- IrCoAl₂ (Fm-3m): DFT-PBEsol electron-phonon coupling strength λ 0.121, electronic mean free path at T = 300 K 61.81 nm